First-principles data

With r2SCAN+rVV10, we obtain for C30H35N3O4 (P1) a me* (DOS) of 5.2 m0, an effective density of states in the conduction band at 300 K of 3e+20 cm^-3, an energy separation to the next conduction band of 0.25 eV, a valence-band hole effective mass of 36 m0, a hole DOS effective mass of 11 m0 and an effective density of states in the valence band at 300 K of 9e+20 cm^-3. Calculations on cubic K3OAt (Pm-3m, cubic) with r2SCAN+rVV10 yield a me* (DOS) of 0.29 m0, an effective density of states in the conduction band at 300 K of 3.9e+18 cm^-3, an energy separation to the next conduction band of 1.09 eV, a valence-band hole effective mass of 2.1 m0, a hole DOS effective mass of 5.3 m0 and an effective density of states in the valence band at 300 K of 3.1e+20 cm^-3. With r2SCAN+U+rVV10, we obtain for tetragonal cadmium iron iodide (CdFeI4) (I-4, tetragonal) a me* (DOS) of 6.1 m0, an effective density of states in the conduction band at 300 K of 3.8e+20 cm^-3, an energy offset of the next same-spin conduction band of 0.12 eV, a valence-band hole effective mass of 2.6 m0, a hole DOS effective mass of 5.0 m0 and an effective density of states in the valence band at 300 K of 2.8e+20 cm^-3. Calculations on CeNi2F8 (C2/m) with r2SCAN+U yield a me* (DOS) of 41 m0, an effective density of states in the conduction band at 300 K of 6.7e+21 cm^-3, an energy offset of the next same-spin conduction band of 0.00 eV, a valence-band hole effective mass of 3.8 m0, a hole DOS effective mass of 5.3 m0 and an effective density of states in the valence band at 300 K of 3.1e+20 cm^-3.